First-principles data

With vdW-DF, we obtain for GeSn₂C₂ (space group #160) a volume of 19 Å³ per atom.

With PBEsol, we obtain for Ni3Cu3Sn2 (space group Pm) (-2% uniaxial strain along [100]) a density of states within about 0.2 eV of the Fermi level of 0.483 states/eV per atom, an energy relative to the unstrained cell of 1.992 meV/atom and a uniaxial stress, positive in tension of -2.474 GPa.

Calculations on ZrNbN₂ (space group #187) (under biaxial strain of +1% in the (0001) plane, other dimensions fixed) with MACE-MPA-0 (machine-learned potential) yield an energy relative to the unstrained cell of 4.940 meV/atom and a mean in-plane stress, positive in tension of 6.796 GPa.

With PET-OMat-S (machine-learned potential), we obtain for Pb₆S₅Se (space group #12) (biaxial ε∥ = -1.5%, (100) plane) a volume of 27 Å³ per atom.

With HSE06, we obtain for CaTiO₂S (space group #123) (with the lattice vectors of CaTiO₂Se) a computed smallest direct gap of 2.412 eV.

Calculations on Fe₇PtPd₆ (space group #123) with PBEsol yield a volume of 13 Å³ per atom.

Calculations on PbSnZnS₃ (space group #156) with rev-vdW-DF2 (remark: doubtful: the gap is so narrow that the bands may be crossed or inverted) yield a computed band gap of 0.1 eV.

Calculations on BP (space group #187) (P6̄m2 starting geometry) with AM05 (remark: doubtful: it includes the strain energy of another functional's geometry) yield an energy relative to the wurtzite structure of 455.5 meV/atom.